Relaxed structures from a DFT study of interstitial Si near the interface of SiO2 on Si(001) (model 3)

They can include metastable forms and reference structures, such as a clean host or a free molecule. Learned potentials proposed many of the starting structures, and made any amorphous part.

A periodic cell (H6O69Si134), relaxed in r2SCAN:
209
Lattice="10.8886 0 0 0 10.8886 0 0.5359 0.1607 30.0152" pbc="T T T"
O 2.805 8.206 0.139
O 8.312 2.715 0.24
Si 4.407 4.11 0.639
Si 1.651 7.114 0.598
Si 3.928 9.326 0.614
Si 1.288 1.307 0.721
Si 9.143 9.109 0.741
Si 7.249 1.57 0.777
Si 9.424 3.788 0.826
Si 7.449 7.393 0.761
Si 2.815 5.42 1.836
Si 5.572 8.223 1.934
Si 2.832 0.048 1.964
Si 8.316 5.533 1.962
Si 0.089 8.219 1.969
Si 5.677 2.778 2.064
Si 8.303 10.854 2.096
Si 10.926 2.637 2.172
Si 4.222 1.397 3.329
Si 1.482 4.104 3.315
Si 4.214 6.777 3.253
Si 1.453 9.584 3.341
Si 6.978 4.18 3.399
Si 9.706 6.804 3.372
Si 6.835 9.579 3.403
Si 9.627 1.283 3.517
Si 2.845 8.166 4.629
Si 2.847 2.752 4.686
Si 0.152 5.448 4.729
Si 5.547 5.485 4.717
Si 8.27 8.18 4.685
Si 5.526 0.053 4.762
Si 8.284 2.753 4.755
Si 0.141 10.862 4.813
Si 1.495 1.393 6.09
Si 6.904 1.408 6.106
Si 4.196 4.111 6.068
Si 9.669 4.093 6.092
Si 1.506 6.831 6.058
Si 6.919 6.839 6.079
Si 4.165 9.531 6.058
Si 9.62 9.511 6.103
Si 5.547 2.766 7.447
Si 2.843 5.469 7.438
Si 8.286 5.458 7.425
Si 5.548 8.201 7.433
Si 11.006 8.161 7.43
Si 2.832 10.899 7.437
Si 8.274 10.913 7.445
Si 11.01 2.733 7.456
Si 4.19 1.391 8.78
Si 9.636 1.379 8.821
Si 1.481 4.095 8.798
Si 6.925 4.111 8.803
Si 4.2 6.831 8.806
Si 9.652 6.804 8.79
Si 1.456 9.543 8.791
Si 6.899 9.567 8.805
Si 11.003 5.438 10.147
Si 8.274 8.174 10.118
Si 5.541 0.067 10.151
Si 2.844 2.739 10.153
Si 8.27 2.747 10.178
Si 5.566 5.469 10.155
Si 2.822 8.197 10.155
Si 10.997 10.893 10.167
Si 1.49 1.369 11.512
Si 4.219 4.094 11.513
Si 9.649 4.103 11.533
Si 1.476 6.792 11.502
Si 6.93 6.829 11.511
Si 9.605 9.527 11.495
Si 4.172 9.606 11.494
Si 6.874 1.414 11.554
Si 10.936 8.105 12.817
Si 5.572 8.261 12.785
Si 8.229 10.88 12.838
Si 11.017 2.719 12.85
Si 2.888 5.467 12.867
Si 8.273 5.457 12.893
Si 2.823 10.912 12.924
Si 5.529 2.796 12.962
Si 9.593 1.357 14.131
Si 1.409 9.437 14.131
Si 1.509 4.083 14.197
Si 4.265 6.927 14.152
Si 4.204 1.372 14.337
Si 6.927 4.159 14.327
Si 9.617 6.798 14.279
Si 6.877 9.548 14.25
Si 10.905 10.775 15.4
Si 2.84 8.199 15.507
Si 8.389 2.764 15.565
Si 3.036 2.968 15.62
Si 11.032 5.408 15.564
Si 5.771 5.837 15.581
Si 8.255 8.209 15.626
Si 5.592 10.928 15.691
O 1.146 0.835 16.165
Si 4.282 4.59 16.698
Si 1.721 6.584 16.793
Si 7.289 1.191 16.935
Si 10.165 3.722 16.89
Si 4.012 9.651 16.899
Si 9.407 9.767 16.892
Si 0.747 2.001 17.22
O 2.307 2.699 17.233
Si 6.911 7.138 17.244
O 2.888 5.421 17.362
O 8.356 10.921 17.431
H 3.094 10.557 17.643
O 5.02 3.961 17.999
H 9.548 3.972 18.199
O 1.087 7.192 18.172
O 10.003 8.985 18.217
O 6.756 1.978 18.277
Si 1.874 4.174 18.449
Si 5.37 8.52 18.379
O 0.345 1.262 18.602
Si 6.259 3.397 18.873
O 7.483 4.466 18.94
O 9.553 6.418 18.909
Si 10.614 7.654 18.924
Si 7.97 6.02 19.12
O 6.004 9.768 19.261
O 4.723 7.481 19.493
Si 10.888 1.174 20.177
O 5.664 3.182 20.342
O 11.046 8.058 20.428
O 9.289 1.058 20.48
O 7.74 6.343 20.712
Si 5.641 10.341 20.739
O 0.684 10.695 20.73
O 4.699 0.76 20.752
O 0.578 2.507 20.854
Si 4.523 7.61 21.107
O 3.178 2.8 21.237
Si 4.693 2.294 21.276
Si 10.937 9.355 21.39
O 7.025 10.769 21.434
O 3.013 7.148 21.456
O 4.842 9.153 21.515
Si 8.588 0.148 21.641
O 1.528 4.869 21.567
Si 1.705 3.246 21.739
O 9.358 9.613 21.664
O 5.517 6.653 21.938
Si 7.018 6.106 22.153
Si 2.346 5.999 22.384
O 7.008 4.543 22.605
O 5.319 2.454 22.761
O 0.814 9.088 22.777
O 8.782 0.894 23.052
O 3.532 5.191 23.131
O 1.416 2.765 23.25
O 7.699 6.958 23.353
O 1.434 6.668 23.529
Si 6.272 3.472 23.589
H 1.899 3.178 23.973
Si 0.685 8.023 23.984
O 10.038 7.664 24.234
O 7.309 2.566 24.431
Si 8.147 1.183 24.502
O 5.392 4.303 24.666
Si 3.98 5.078 24.671
Si 8.583 7.192 24.691
O 7.21 10.805 24.936
O 4.123 6.543 25.323
O 1.316 8.634 25.32
O 2.795 4.199 25.353
O 9.383 1.399 25.519
O 8.689 5.788 25.509
O 7.987 8.363 25.651
O 5.466 8.822 25.731
Si 6.913 9.548 25.927
H 2.854 10.573 25.855
O 0.786 2.703 26.188
Si 4.576 7.644 26.423
Si 2.159 9.427 26.449
Si 10.184 2.224 26.648
Si 2.07 3.564 26.651
O 9.354 3.586 26.969
Si 8.974 5.167 26.979
O 3.259 8.365 27.036
O 3.144 2.594 27.36
O 5.306 4.15 27.426
O 6.959 10.164 27.433
O 5.429 6.831 27.546
O 1.676 4.78 27.629
O 10.21 6.009 27.642
O 1.143 9.968 27.589
O 5.413 1.44 27.726
O 7.627 5.346 27.849
O 10.376 1.189 27.886
Si 4.601 2.805 28.021
Si 6.042 5.437 28.113
Si 6.17 0.217 28.49
Si 0.583 5.532 28.551
Si 11.044 10.769 28.589
O 9.93 9.742 29.178
O 1.354 6.747 29.287
H 7.701 7.318 29.341
O 5.094 10.186 29.282
O 7.218 0.911 29.497
O 4.448 3.091 29.609
O 10.888 4.461 29.601
H 2.344 2.405 29.737
O 5.775 5.351 29.716
O 0.955 0.347 29.91

A periodic cell (H6O69Si134, charge +3, net moment 1 μB), relaxed in r2SCAN:
209
Lattice="10.8886 0 0 0 10.8886 0 0.5359 0.1607 30.0152" pbc="T T T"
O 2.813 8.193 0.16
O 8.336 2.694 0.252
Si 4.398 4.095 0.586
Si 1.657 7.097 0.567
Si 3.936 9.318 0.596
Si 1.277 1.272 0.67
Si 7.254 1.553 0.732
Si 7.441 7.36 0.725
Si 9.128 9.086 0.693
Si 9.452 3.772 0.802
Si 2.828 5.406 1.847
Si 5.583 8.2 1.932
Si 2.825 0.035 1.958
Si 5.668 2.759 2.044
Si 8.316 5.514 1.955
Si 0.08 8.207 1.959
Si 8.309 10.831 2.09
Si 0.072 2.618 2.163
Si 4.222 6.761 3.238
Si 4.228 1.375 3.308
Si 1.496 4.089 3.309
Si 1.456 9.562 3.315
Si 6.977 4.154 3.367
Si 9.71 6.785 3.355
Si 6.846 9.556 3.392
Si 9.638 1.271 3.481
Si 2.853 8.149 4.643
Si 2.861 2.733 4.695
Si 0.161 5.431 4.733
Si 5.562 5.47 4.723
Si 8.283 8.159 4.697
Si 5.534 0.035 4.762
Si 8.29 2.735 4.759
Si 0.146 10.84 4.814
Si 1.506 1.369 6.08
Si 6.918 1.382 6.099
Si 4.217 4.088 6.062
Si 9.682 4.074 6.086
Si 1.516 6.807 6.056
Si 6.933 6.815 6.077
Si 4.18 9.513 6.053
Si 9.636 9.489 6.1
Si 8.303 5.435 7.442
Si 5.561 8.18 7.447
Si 0.137 2.711 7.471
Si 5.567 2.743 7.467
Si 2.86 5.446 7.45
Si 0.139 8.14 7.451
Si 2.846 10.879 7.451
Si 8.288 10.89 7.459
Si 4.209 1.362 8.791
Si 9.652 1.351 8.825
Si 1.511 4.067 8.806
Si 6.948 4.087 8.815
Si 4.212 6.811 8.809
Si 9.67 6.779 8.798
Si 1.478 9.525 8.803
Si 6.918 9.541 8.81
Si 8.291 8.146 10.138
Si 2.863 2.701 10.187
Si 8.289 2.713 10.206
Si 5.58 5.448 10.173
Si 11.037 5.421 10.169
Si 2.853 8.187 10.182
Si 5.564 10.924 10.18
Si 11.014 10.873 10.194
Si 1.519 1.325 11.548
Si 4.239 4.067 11.527
Si 9.692 4.062 11.533
Si 1.502 6.793 11.514
Si 6.934 6.814 11.521
Si 9.621 9.501 11.507
Si 4.213 9.571 11.534
Si 6.889 1.386 11.582
Si 11.055 2.684 12.895
Si 8.29 5.417 12.854
Si 2.923 5.465 12.864
Si 10.973 8.116 12.851
Si 5.599 8.23 12.868
Si 8.232 10.833 12.869
Si 5.542 2.764 13.006
Si 2.865 10.877 12.977
Si 9.63 1.281 14.148
Si 1.552 4.113 14.191
Si 9.585 6.794 14.221
Si 4.294 6.854 14.211
Si 1.485 9.39 14.207
Si 6.972 4.145 14.317
Si 6.895 9.538 14.336
Si 4.204 1.359 14.413
Si 10.961 5.395 15.474
Si 11.016 10.778 15.477
Si 8.281 2.612 15.55
Si 5.83 5.791 15.634
Si 2.84 8.037 15.593
Si 3.065 3.041 15.665
Si 8.311 8.162 15.651
Si 5.561 10.894 15.797
O 1.145 1.026 16.162
Si 9.963 3.701 16.717
Si 4.667 4.295 16.842
Si 1.526 6.516 16.874
Si 9.508 9.69 16.925
Si 3.998 9.538 16.95
Si 7.312 1.085 17.075
Si 0.662 2.114 17.264
O 2.145 2.989 17.299
Si 6.987 7.087 17.294
O 8.401 10.804 17.309
O 5.831 3.352 17.457
H 3.046 10.431 17.674
H 9.671 4.163 18.08
O 0.984 7.407 18.123
Si 2.236 4.588 18.175
O 3.851 4.781 18.198
Si 5.438 8.496 18.424
O 9.882 9.02 18.365
O 11.142 1.3 18.578
O 7.242 1.731 18.589
Si 6.625 3.201 18.874
O 9.606 6.423 19.036
Si 10.584 7.723 19.04
O 7.712 4.388 19.06
Si 8.036 5.984 19.206
O 6.055 9.792 19.238
O 4.812 7.483 19.549
O 5.64 3.232 20.125
Si 10.864 1.256 20.186
O 9.286 1.165 20.535
O 11.099 8.13 20.507
O 4.696 0.824 20.61
O 0.587 2.636 20.721
O 7.68 6.389 20.736
Si 5.654 10.414 20.698
O 0.683 10.794 20.745
O 3.17 2.935 20.921
Si 4.667 2.371 21.093
Si 4.548 7.687 21.149
O 1.567 4.973 21.407
O 3.019 7.257 21.444
Si 10.944 9.457 21.431
O 7.009 10.876 21.42
O 4.851 9.246 21.491
Si 1.743 3.351 21.588
O 9.348 9.678 21.629
Si 8.576 0.211 21.654
O 5.502 6.748 22.039
Si 6.989 6.144 22.193
Si 2.318 6.09 22.318
O 5.22 2.554 22.599
O 6.962 4.567 22.579
O 0.79 9.217 22.836
O 8.782 0.898 23.089
O 1.552 2.815 23.087
O 3.464 5.25 23.09
O 1.353 6.726 23.432
O 7.718 6.96 23.378
Si 6.185 3.486 23.517
H 1.996 3.239 23.831
Si 0.667 8.082 23.98
O 10.023 7.746 24.265
O 7.174 2.528 24.356
Si 8.067 1.187 24.499
O 5.311 4.302 24.61
Si 3.913 5.099 24.625
Si 8.591 7.212 24.713
O 7.157 10.789 24.922
O 2.73 4.192 25.281
O 4.055 6.536 25.334
O 1.351 8.606 25.327
O 8.73 5.802 25.52
O 9.258 1.446 25.562
O 7.957 8.35 25.686
O 5.433 8.805 25.709
Si 6.875 9.533 25.909
H 2.849 10.586 25.863
O 0.741 2.673 26.142
Si 4.542 7.64 26.414
Si 2.165 9.43 26.448
Si 10.142 2.233 26.645
Si 2.021 3.551 26.58
O 9.37 3.614 27.024
Si 8.971 5.187 26.992
O 3.258 8.381 27.072
O 3.111 2.606 27.311
O 5.292 4.145 27.405
O 6.923 10.152 27.421
O 5.403 6.829 27.539
O 1.627 4.767 27.566
O 1.137 9.964 27.592
O 5.379 1.441 27.721
O 10.175 6.04 27.705
O 7.608 5.356 27.843
O 10.359 1.191 27.886
Si 4.562 2.809 27.976
Si 6.023 5.438 28.078
Si 6.151 0.22 28.457
Si 0.583 5.524 28.523
Si 11.021 10.762 28.561
O 9.901 9.725 29.149
O 1.39 6.72 29.267
H 7.677 7.284 29.314
O 5.092 10.2 29.294
O 7.215 0.911 29.466
O 4.396 3.095 29.577
O 10.933 4.457 29.615
H 2.328 2.341 29.661
O 5.763 5.344 29.697
O 0.897 0.312 29.929

A periodic cell (H6O69Si134, charge +2, net moment 2 μB), relaxed in r2SCAN:
209
Lattice="10.8886 0 0 0 10.8886 0 0.5359 0.1607 30.0152" pbc="T T T"
O 2.814 8.192 0.158
O 8.332 2.696 0.251
Si 4.4 4.097 0.607
Si 1.661 7.097 0.586
Si 3.935 9.317 0.611
Si 1.281 1.278 0.693
Si 7.446 7.366 0.743
Si 9.134 9.089 0.715
Si 7.254 1.556 0.751
Si 9.447 3.772 0.816
Si 2.827 5.407 1.849
Si 5.582 8.204 1.937
Si 2.827 0.033 1.965
Si 8.32 5.515 1.959
Si 0.086 8.205 1.964
Si 5.672 2.761 2.051
Si 8.307 10.834 2.094
Si 0.063 2.619 2.171
Si 4.224 6.761 3.249
Si 4.228 1.377 3.319
Si 1.495 4.089 3.317
Si 1.457 9.562 3.33
Si 6.981 4.157 3.38
Si 9.712 6.785 3.364
Si 6.845 9.558 3.401
Si 9.637 1.268 3.498
Si 2.854 8.148 4.64
Si 2.86 2.734 4.694
Si 0.162 5.431 4.734
Si 5.562 5.468 4.723
Si 8.283 8.16 4.693
Si 5.534 0.036 4.763
Si 8.292 2.734 4.759
Si 0.148 10.841 4.816
Si 1.506 1.372 6.087
Si 6.917 1.385 6.105
Si 4.216 4.088 6.068
Si 9.682 4.074 6.091
Si 1.517 6.809 6.06
Si 6.934 6.817 6.08
Si 4.179 9.513 6.058
Si 9.635 9.489 6.104
Si 2.859 5.447 7.444
Si 8.302 5.436 7.435
Si 0.136 8.14 7.445
Si 5.562 8.18 7.441
Si 2.845 10.88 7.445
Si 0.136 2.713 7.467
Si 5.566 2.742 7.462
Si 8.288 10.89 7.452
Si 4.209 1.361 8.791
Si 9.651 1.352 8.824
Si 1.509 4.07 8.806
Si 6.947 4.089 8.813
Si 4.211 6.813 8.807
Si 9.669 6.779 8.797
Si 1.475 9.526 8.801
Si 6.918 9.542 8.809
Si 8.29 8.146 10.129
Si 2.861 2.701 10.176
Si 8.287 2.715 10.195
Si 5.578 5.449 10.162
Si 11.036 5.422 10.159
Si 2.851 8.188 10.17
Si 5.563 10.924 10.171
Si 11.012 10.873 10.184
Si 1.517 1.326 11.542
Si 4.236 4.068 11.519
Si 9.69 4.063 11.527
Si 1.5 6.797 11.507
Si 6.932 6.814 11.514
Si 9.619 9.501 11.501
Si 4.211 9.571 11.528
Si 6.889 1.386 11.576
Si 8.287 5.416 12.842
Si 2.921 5.468 12.849
Si 10.97 8.117 12.839
Si 11.053 2.685 12.882
Si 5.597 8.23 12.854
Si 8.23 10.834 12.859
Si 5.539 2.764 12.993
Si 2.863 10.877 12.964
Si 9.63 1.28 14.139
Si 1.55 4.115 14.178
Si 9.581 6.795 14.21
Si 4.292 6.855 14.2
Si 1.481 9.392 14.198
Si 6.97 4.145 14.307
Si 6.891 9.537 14.325
Si 4.203 1.358 14.402
Si 8.278 2.611 15.538
Si 10.957 5.395 15.459
Si 11.012 10.778 15.467
Si 3.065 3.042 15.647
Si 5.827 5.789 15.622
Si 2.836 8.038 15.579
Si 8.306 8.161 15.64
Si 5.559 10.893 15.787
O 1.142 1.019 16.168
Si 9.96 3.701 16.704
Si 4.662 4.296 16.83
Si 1.525 6.513 16.857
Si 3.995 9.535 16.942
Si 9.502 9.689 16.911
Si 7.311 1.084 17.063
Si 0.659 2.118 17.256
O 2.142 2.99 17.291
Si 6.981 7.087 17.285
O 8.399 10.803 17.311
O 5.823 3.351 17.452
H 3.047 10.428 17.671
H 9.667 4.163 18.067
O 0.982 7.401 18.113
Si 2.231 4.589 18.155
O 3.848 4.779 18.19
Si 5.432 8.491 18.415
O 9.881 9.018 18.353
O 11.143 1.318 18.583
O 7.239 1.731 18.581
Si 6.62 3.199 18.864
O 9.601 6.422 19.031
Si 10.582 7.72 19.024
O 7.704 4.389 19.059
Si 8.03 5.986 19.196
O 6.05 9.785 19.238
O 4.808 7.481 19.549
O 5.637 3.226 20.12
Si 10.862 1.258 20.185
O 9.283 1.163 20.537
O 11.098 8.127 20.493
O 4.694 0.819 20.613
O 0.583 2.63 20.745
O 7.682 6.387 20.733
Si 5.651 10.408 20.694
O 0.678 10.791 20.737
O 3.169 2.929 20.932
Si 4.668 2.368 21.092
Si 4.549 7.683 21.147
O 1.565 4.967 21.426
O 3.022 7.25 21.449
Si 10.941 9.451 21.418
O 7.007 10.871 21.418
O 4.848 9.242 21.493
Si 1.744 3.346 21.602
O 9.345 9.672 21.62
Si 8.574 0.206 21.651
O 5.506 6.747 22.039
Si 6.995 6.145 22.19
Si 2.32 6.087 22.328
O 5.227 2.553 22.596
O 6.965 4.568 22.579
O 0.789 9.213 22.823
O 8.782 0.886 23.09
O 1.562 2.811 23.103
O 3.468 5.25 23.101
O 1.355 6.729 23.439
O 7.726 6.958 23.378
Si 6.189 3.484 23.516
H 1.998 3.242 23.847
Si 0.669 8.089 23.979
O 7.182 2.526 24.349
O 10.026 7.754 24.269
Si 8.073 1.184 24.502
O 5.315 4.296 24.611
Si 3.919 5.095 24.636
Si 8.594 7.215 24.717
O 7.158 10.791 24.929
O 2.734 4.192 25.293
O 4.066 6.535 25.337
O 1.359 8.627 25.316
O 8.737 5.806 25.522
O 9.269 1.447 25.555
O 7.957 8.354 25.685
O 5.433 8.807 25.719
Si 6.875 9.537 25.922
H 2.86 10.591 25.885
O 0.747 2.674 26.15
Si 4.544 7.638 26.424
Si 2.165 9.434 26.458
Si 2.026 3.551 26.597
Si 10.145 2.232 26.651
O 9.368 3.613 27.016
Si 8.975 5.189 26.998
O 3.252 8.374 27.07
O 3.117 2.605 27.321
O 5.293 4.146 27.409
O 6.924 10.157 27.428
O 5.403 6.827 27.547
O 1.629 4.77 27.575
O 1.129 9.964 27.591
O 5.382 1.44 27.727
O 10.182 6.038 27.705
O 7.608 5.358 27.838
O 10.355 1.187 27.884
Si 4.568 2.81 27.991
Si 6.025 5.436 28.092
Si 6.151 0.221 28.475
Si 0.584 5.523 28.541
Si 11.021 10.763 28.574
O 9.907 9.728 29.163
O 1.389 6.718 29.28
H 7.687 7.291 29.328
O 5.089 10.197 29.298
O 7.214 0.913 29.478
O 4.407 3.098 29.587
O 10.925 4.448 29.615
H 2.337 2.355 29.692
O 5.769 5.341 29.704
O 0.911 0.325 29.923

A periodic cell (H6O69Si134, charge +2), relaxed in r2SCAN:
209
Lattice="10.8886 0 0 0 10.8886 0 0.5359 0.1607 30.0152" pbc="T T T"
O 8.334 2.699 0.247
O 2.816 8.194 0.153
Si 4.402 4.099 0.607
Si 1.662 7.1 0.583
Si 3.937 9.318 0.606
Si 1.282 1.283 0.691
Si 7.257 1.558 0.748
Si 7.449 7.369 0.741
Si 9.137 9.091 0.713
Si 9.448 3.774 0.813
Si 2.829 5.409 1.845
Si 5.584 8.206 1.933
Si 2.829 0.035 1.959
Si 5.676 2.763 2.046
Si 8.322 5.517 1.956
Si 0.089 8.207 1.96
Si 8.31 10.838 2.088
Si 0.065 2.624 2.169
Si 4.228 6.762 3.245
Si 4.232 1.379 3.313
Si 1.499 4.09 3.313
Si 1.462 9.564 3.327
Si 6.984 4.158 3.377
Si 9.717 6.785 3.359
Si 6.85 9.56 3.395
Si 9.642 1.267 3.494
Si 2.858 8.149 4.636
Si 2.865 2.734 4.69
Si 0.166 5.433 4.731
Si 5.566 5.469 4.719
Si 8.286 8.161 4.688
Si 5.538 0.037 4.758
Si 8.296 2.735 4.753
Si 0.152 10.843 4.811
Si 1.513 1.371 6.082
Si 6.921 1.385 6.099
Si 4.221 4.089 6.064
Si 9.686 4.072 6.086
Si 1.524 6.809 6.057
Si 6.939 6.817 6.075
Si 4.184 9.513 6.053
Si 9.64 9.489 6.098
Si 2.866 5.446 7.442
Si 8.306 5.435 7.431
Si 0.141 8.141 7.439
Si 5.567 8.18 7.437
Si 2.851 10.88 7.443
Si 8.294 10.889 7.447
Si 0.144 2.712 7.461
Si 5.571 2.741 7.458
Si 4.214 1.362 8.787
Si 9.656 1.353 8.816
Si 1.514 4.069 8.801
Si 6.95 4.088 8.809
Si 4.219 6.813 8.805
Si 9.675 6.778 8.79
Si 1.48 9.525 8.795
Si 6.921 9.545 8.804
Si 8.295 8.145 10.123
Si 2.867 2.702 10.173
Si 8.293 2.713 10.19
Si 5.585 5.447 10.165
Si 11.04 5.421 10.157
Si 2.855 8.187 10.167
Si 5.569 10.925 10.168
Si 11.019 10.873 10.18
Si 1.518 1.329 11.536
Si 4.238 4.069 11.52
Si 9.691 4.063 11.522
Si 1.503 6.795 11.503
Si 6.938 6.819 11.513
Si 9.619 9.505 11.492
Si 4.212 9.575 11.522
Si 6.892 1.391 11.571
Si 8.294 5.416 12.848
Si 10.973 8.116 12.835
Si 5.598 8.233 12.848
Si 11.053 2.685 12.879
Si 2.92 5.467 12.853
Si 8.232 10.833 12.855
Si 5.545 2.765 12.99
Si 2.867 10.882 12.96
Si 9.627 1.282 14.134
Si 1.548 4.112 14.176
Si 9.586 6.803 14.213
Si 4.292 6.862 14.196
Si 1.475 9.405 14.185
Si 6.97 4.148 14.309
Si 6.891 9.54 14.321
Si 4.203 1.365 14.401
Si 8.283 2.614 15.538
Si 10.968 5.394 15.469
Si 11.003 10.776 15.466
Si 3.057 3.04 15.646
Si 5.823 5.794 15.621
Si 2.832 8.049 15.573
Si 8.302 8.162 15.64
Si 5.563 10.898 15.782
O 1.127 1.014 16.167
Si 9.963 3.703 16.712
Si 4.643 4.307 16.822
Si 1.54 6.527 16.847
Si 3.993 9.546 16.933
Si 9.497 9.688 16.913
Si 7.312 1.087 17.062
Si 0.667 2.12 17.259
O 2.151 2.98 17.264
Si 6.976 7.091 17.282
O 8.401 10.808 17.317
O 5.802 3.359 17.448
H 3.048 10.441 17.665
H 9.648 4.157 18.071
O 0.988 7.402 18.109
Si 2.2 4.574 18.216
O 3.82 4.803 18.167
O 9.883 9.013 18.35
Si 5.425 8.495 18.409
O 11.157 1.327 18.591
O 7.226 1.74 18.575
Si 6.602 3.207 18.858
O 9.599 6.418 19.018
Si 10.584 7.712 19.019
O 7.687 4.395 19.053
Si 8.027 5.989 19.192
O 6.041 9.787 19.233
O 4.799 7.483 19.54
O 5.62 3.232 20.114
Si 10.859 1.25 20.189
O 9.277 1.144 20.523
O 11.093 8.115 20.491
O 4.691 0.821 20.613
O 7.686 6.392 20.729
Si 5.643 10.406 20.693
O 0.673 10.778 20.733
O 0.565 2.613 20.779
O 3.158 2.923 20.936
Si 4.66 2.37 21.091
Si 4.54 7.68 21.139
O 3.017 7.236 21.442
Si 10.936 9.439 21.416
O 7.002 10.857 21.418
O 1.55 4.956 21.457
O 4.833 9.241 21.484
Si 8.57 0.193 21.644
Si 1.736 3.334 21.618
O 9.34 9.659 21.618
O 5.506 6.751 22.028
Si 6.994 6.149 22.185
Si 2.322 6.079 22.337
O 5.226 2.556 22.593
O 6.963 4.571 22.571
O 0.786 9.204 22.821
O 8.783 0.879 23.08
O 1.578 2.793 23.12
O 3.479 5.247 23.101
O 7.722 6.961 23.375
Si 6.193 3.485 23.51
O 1.374 6.731 23.457
H 2.014 3.232 23.859
Si 0.671 8.087 23.983
O 7.19 2.527 24.337
O 10.029 7.74 24.265
Si 8.079 1.184 24.492
O 5.324 4.294 24.612
Si 3.928 5.095 24.637
Si 8.593 7.213 24.714
O 7.162 10.794 24.926
O 2.742 4.195 25.296
O 4.076 6.536 25.335
O 1.349 8.638 25.321
O 9.277 1.451 25.543
O 8.728 5.805 25.521
O 7.962 8.358 25.68
O 5.437 8.81 25.718
Si 6.88 9.54 25.919
H 2.865 10.593 25.884
O 0.75 2.678 26.151
Si 4.55 7.64 26.422
Si 2.168 9.438 26.458
Si 10.148 2.233 26.645
Si 2.03 3.554 26.598
O 9.367 3.612 27.012
Si 8.974 5.187 26.995
O 3.254 8.373 27.065
O 3.118 2.607 27.322
O 5.293 4.149 27.409
O 6.93 10.161 27.425
O 5.409 6.831 27.546
O 1.634 4.773 27.576
O 1.139 9.969 27.597
O 5.385 1.443 27.724
O 10.184 6.036 27.699
O 7.611 5.356 27.842
O 10.354 1.185 27.876
Si 4.57 2.812 27.991
Si 6.027 5.438 28.092
Si 6.155 0.224 28.471
Si 0.585 5.525 28.538
Si 11.023 10.766 28.573
O 9.91 9.728 29.16
O 1.388 6.722 29.277
H 7.69 7.293 29.326
O 5.093 10.198 29.293
O 7.216 0.915 29.475
O 4.41 3.099 29.586
O 10.927 4.451 29.612
H 2.339 2.358 29.689
O 5.769 5.345 29.704
O 0.904 0.334 29.924
